Relaxed structures from a DFT study of a neutral Sb atom on Si's site in clean Si(001)-2×1, with its top layer of P

They can include metastable forms, forms that only their symmetry keeps from distorting, and reference structures, such as a clean host or a free molecule. Many lattices were held, and may come from another functional. Learned potentials proposed many of the starting structures, and made any amorphous part.

A slab (32 H, 16 P, 1 Sb and 207 Si atoms, net moment 1 μB), relaxed in r2SCAN+rVV10 with the first 64 atoms held:
256
Lattice="15.3748 0 0 0 15.3748 0 0 0 32.5" pbc="T T F"
H 1.133 1.922 6
H 2.711 1.922 6
H 4.977 1.922 6
H 6.554 1.922 6
H 8.82 1.922 6
H 10.398 1.922 6
H 12.664 1.922 6
H 14.242 1.922 6
H 1.133 5.766 6
H 2.711 5.766 6
H 4.977 5.766 6
H 6.554 5.766 6
H 8.82 5.766 6
H 10.398 5.766 6
H 12.664 5.766 6
H 14.242 5.766 6
H 1.133 9.609 6
H 2.711 9.609 6
H 4.977 9.609 6
H 6.554 9.609 6
H 8.82 9.609 6
H 10.398 9.609 6
H 12.664 9.609 6
H 14.242 9.609 6
H 1.133 13.453 6
H 2.711 13.453 6
H 4.977 13.453 6
H 6.554 13.453 6
H 8.82 13.453 6
H 10.398 13.453 6
H 12.664 13.453 6
H 14.242 13.453 6
Si 0 1.922 6.968
Si 3.844 1.922 6.968
Si 7.687 1.922 6.968
Si 11.531 1.922 6.968
Si 0 5.766 6.968
Si 3.844 5.766 6.968
Si 7.687 5.766 6.968
Si 11.531 5.766 6.968
Si 0 9.609 6.968
Si 3.844 9.609 6.968
Si 7.687 9.609 6.968
Si 11.531 9.609 6.968
Si 0 13.453 6.968
Si 3.844 13.453 6.968
Si 7.687 13.453 6.968
Si 11.531 13.453 6.968
Si 0 0 8.327
Si 3.844 0 8.327
Si 7.687 0 8.327
Si 11.531 0 8.327
Si 0 3.844 8.327
Si 3.844 3.844 8.327
Si 7.687 3.844 8.327
Si 11.531 3.844 8.327
Si 0 7.687 8.327
Si 3.844 7.687 8.327
Si 7.687 7.687 8.327
Si 11.531 7.687 8.327
Si 0 11.531 8.327
Si 3.844 11.531 8.327
Si 7.687 11.531 8.327
Si 11.531 11.531 8.327
Si 1.922 -0.001 9.678
Si 5.766 0 9.688
Si 9.609 0 9.677
Si 13.452 0 9.688
Si 1.922 3.843 9.677
Si 5.766 3.844 9.687
Si 9.609 3.844 9.677
Si 13.453 3.844 9.687
Si 1.922 7.687 9.677
Si 5.766 7.686 9.687
Si 9.609 7.687 9.677
Si 13.453 7.687 9.687
Si 1.922 11.53 9.678
Si 5.766 11.53 9.688
Si 9.609 11.531 9.677
Si 13.453 11.53 9.687
Si 1.921 1.922 11.03
Si 5.766 1.922 11.048
Si 9.609 1.922 11.029
Si 13.452 1.922 11.048
Si 1.921 5.765 11.029
Si 5.766 5.765 11.048
Si 9.609 5.765 11.028
Si 13.452 5.765 11.048
Si 1.922 9.608 11.03
Si 5.766 9.608 11.047
Si 9.609 9.608 11.029
Si 13.453 9.608 11.048
Si 1.921 13.452 11.032
Si 5.765 13.453 11.048
Si 9.609 13.453 11.029
Si 13.45 13.452 11.047
Si 0.01 1.923 12.396
Si 3.833 1.923 12.395
Si 7.699 1.923 12.395
Si 11.519 1.923 12.395
Si 0.01 5.765 12.395
Si 3.832 5.765 12.395
Si 7.699 5.765 12.395
Si 11.519 5.765 12.395
Si 0.011 9.607 12.396
Si 3.834 9.607 12.394
Si 7.699 9.608 12.395
Si 11.519 9.608 12.395
Si 0.006 13.452 12.395
Si 3.834 13.452 12.396
Si 7.699 13.452 12.396
Si 11.518 13.453 12.395
Si 0.013 0 13.752
Si 3.829 0.001 13.752
Si 7.706 0.001 13.752
Si 11.513 0.001 13.752
Si 0.014 3.845 13.755
Si 3.825 3.844 13.753
Si 7.703 3.844 13.754
Si 11.511 3.845 13.753
Si 0.016 7.684 13.754
Si 3.827 7.685 13.753
Si 7.706 7.686 13.753
Si 11.513 7.686 13.753
Si 0.012 11.529 13.752
Si 3.828 11.528 13.751
Si 7.704 11.529 13.753
Si 11.511 11.53 13.751
Si 5.768 0.002 15.074
Si 9.61 0.001 15.147
Si 13.449 0.006 15.075
Si 1.92 3.845 15.146
Si 5.764 3.845 15.075
Si 9.607 3.845 15.148
Si 13.448 3.847 15.076
Si 1.922 7.684 15.146
Si 5.767 7.685 15.075
Si 9.609 7.685 15.149
Si 13.451 7.683 15.076
Si 1.92 11.532 15.138
Si 5.766 11.528 15.075
Si 9.608 11.528 15.147
Si 13.447 11.525 15.074
Si 1.92 15.371 15.139
Si 5.766 1.924 16.418
Si 13.441 1.929 16.422
Si 5.765 5.765 16.42
Si 13.446 5.765 16.423
Si 5.768 9.605 16.419
Si 13.443 9.602 16.42
Si 5.769 13.453 16.412
Si 13.458 13.452 16.406
Si 1.914 1.917 16.508
Si 9.606 1.924 16.522
Si 1.922 5.764 16.522
Si 9.608 5.764 16.524
Si 1.915 9.612 16.508
Si 9.608 9.606 16.521
Si 1.932 13.451 16.512
Si 9.611 13.452 16.516
Si 3.887 1.911 17.81
Si 7.634 1.926 17.831
Si 11.575 1.935 17.838
Si 15.316 1.921 17.818
Si 3.899 5.765 17.83
Si 7.632 5.765 17.831
Si 11.579 5.765 17.838
Si 15.317 5.764 17.826
Si 3.889 9.618 17.81
Si 7.636 9.604 17.831
Si 11.577 9.596 17.837
Si 15.317 9.61 17.817
Si 3.906 13.453 17.825
Si 7.634 13.452 17.821
Si 11.593 13.452 17.812
Si 15.33 13.451 17.809
Si 3.929 0 19.182
Si 7.611 -0.001 19.179
Si 3.906 3.825 19.168
Si 7.609 3.849 19.195
Si 15.286 3.839 19.18
Si 11.587 3.856 19.213
Si 3.902 7.705 19.17
Si 7.607 7.681 19.195
Si 11.585 7.675 19.212
Si 15.284 7.691 19.177
Si 3.934 11.53 19.181
Si 7.614 11.531 19.18
Si 11.623 11.533 19.169
Si 15.311 11.535 19.169
Si 11.619 15.372 19.169
Si 15.306 15.369 19.167
Si 1.911 3.837 20.372
Si 9.587 3.861 20.437
Si 1.906 7.694 20.372
Si 9.585 7.669 20.437
Si 1.933 11.533 20.372
Si 9.624 11.532 20.356
Si 1.926 15.372 20.372
Si 9.62 15.371 20.356
Si 5.773 0.003 20.699
Si 5.745 3.807 20.675
Si 13.448 3.84 20.702
Si 5.743 7.724 20.675
Si 13.447 7.689 20.701
Si 5.776 11.527 20.699
Si 13.471 11.539 20.675
Si 13.468 15.366 20.674
Si 1.865 5.765 21.643
Si 9.631 13.452 21.638
Si 1.933 1.917 21.658
Si 9.632 1.901 21.661
Si 1.935 9.613 21.658
Si 9.634 9.629 21.663
Si 1.936 13.453 21.658
Si 9.589 5.765 21.775
Si 5.596 5.766 21.988
Si 5.799 1.912 22.142
Si 13.477 1.9 22.096
Si 13.438 5.765 22.118
Si 5.799 9.619 22.145
Si 13.479 9.629 22.095
Si 5.783 13.452 22.111
Si 13.471 13.453 22.099
Si 0.232 1.912 23.22
Si 3.635 1.916 23.223
Si 11.351 1.87 23.21
Si 0.193 5.765 23.231
Si 3.554 5.767 23.203
Si 0.232 9.621 23.219
Si 3.635 9.612 23.225
Si 11.353 9.659 23.21
Si 0.233 13.452 23.22
Si 3.639 13.453 23.224
Si 7.936 13.452 23.208
Si 11.333 13.454 23.207
Si 7.971 1.829 23.264
Si 11.333 5.765 23.289
Si 7.972 9.704 23.265
Sb 7.734 5.765 23.586
P 3.08 -0.001 24.496
P 10.881 3.734 24.524
P 0.762 3.838 24.493
P 3.059 3.847 24.486
P 0.761 7.694 24.492
P 3.058 7.683 24.488
P 10.879 7.796 24.523
P 0.78 11.534 24.497
P 3.077 11.532 24.497
P 8.492 11.596 24.504
P 10.795 11.561 24.495
P 8.49 15.31 24.502
P 10.794 15.345 24.496
P 0.782 15.371 24.497
P 8.663 3.484 24.743
P 8.658 8.044 24.74
